First-principles data

At the ωB97M-V//ωB97X-D3(BJ) level, gaseous Mo(CO)4(PF3) (name: tetracarbonyl(trifluorophosphine)molybdenum) (remark: not checked against measurements; far from the other functionals) shows an adiabatic ionization energy (AIE) of 7.94 eV.
At the CCSD(T)//ωB97X-D3(BJ) level, gaseous Ta(NEt2) (name: (diethylamido)tantalum) (remark: not checked against measurements; a ground state's spin is unsure) shows an ionization energy (adiabatic, cation rearranged) of 6.43 eV.
According to CCSD(T)//ωB97X-D3(BJ), gaseous ZrF2Cl (name: chlorodifluorozirconium) (remark: not checked against measurements) has an adiabatic ionization energy (AIE) of 7.95 eV, a vertical electron affinity (VEA) of 1.18 eV, an EA (adiabatic) of 1.24 eV and a vertical detachment energy of the anion of 1.31 eV.
According to ωB97M-V//ωB97X-D3(BJ), gaseous C2HF5 (name: pentafluoroethane) has an adiabatic ionization energy (AIE) of 11.89 eV.
At the B2GP-PLYP-D3(BJ)//ωB97X-D3(BJ) level, gaseous MnCl(CO)3 (name: tricarbonylchloromanganese) (remark: not checked against measurements) shows an adiabatic ionization energy (AIE) of 7.71 eV.
At the ωB97M-V//ωB97X-D3(BJ) level, gaseous ZrBr3 (name: zirconium tribromide) (remark: not checked against measurements) shows an adiabatic ionization energy (AIE) of 7.75 eV.
At the ωB97M-V//ωB97X-D3(BJ) level, gaseous CClBr3 (name: tribromochloromethane) (remark: not checked against measurements; the ion is at best metastable) shows an ionization energy (adiabatic, cation rearranged) of 10.12 eV.
At the ωB97M-V//ωB97X-D3(BJ) level, gaseous tBuBr (name: tert-butyl bromide) (remark: not checked against measurements) shows a first adiabatic ionization energy (cation fragmented but still loosely held together) of 9.36 eV, an adiabatic electron affinity EA_ad (anion fragments into a weakly bound complex) of 0.62 eV and a vertical detachment energy of the anion (weakly bound fragments) of 3.14 eV.
At the CCSD(T)//ωB97X-D3(BJ) level, gaseous InCl(NEtMe) (name: chloro(ethylmethylamido)indium) (remark: not checked against measurements; the ion is at best metastable) shows an ionization energy (adiabatic, cation rearranged) of 6.95 eV.
At the r2SCAN-D4//ωB97X-D3(BJ) level, gaseous Mn(MeCp)(CO) (name: carbonyl(methylcyclopentadienyl)manganese) shows an adiabatic ionization energy (AIE) of 6.33 eV.
At the CCSD(T)//ωB97X-D3(BJ) level, gaseous AlCl3(C2H4) (name: trichloro(ethylene)aluminium) (remark: not checked against measurements; DFT may falsely share the charge between the ion's pieces) shows a first adiabatic ionization energy (cation fragmented but still loosely held together) of 10.27 eV.
According to CCSD(T)//ωB97X-D3(BJ), gaseous AlH2(NEt2) (name: (diethylamido)dihydridoaluminium) (remark: not checked against measurements) has an adiabatic ionization energy (AIE) of 8.00 eV.